crystal & space group & method & result \\
\hline
tetragonal NiIn₆ & #123 & DFT (r2SCAN) & mean Bader atomic volume of nickel 16.0 Å3; mean Bader atomic volume of indium 24.6 Å3 \\
hexagonal La₂RhPtP₂ & #187 & DFT (r2SCAN) & mean Bader atomic volume of lanthanum 20.6 Å3; mean Bader atomic volume of rhodium 20.8 Å3; mean Bader atomic volume of platinum 23.3 Å3; mean Bader atomic volume of phosphorus 20.2 Å3 \\